DFT results

Calculations on GeSi₃C₃Sn (Pm) with PBE yield a mean interatomic distance between germanium and its 3 nearest neighbouring atoms of 2.527 Å.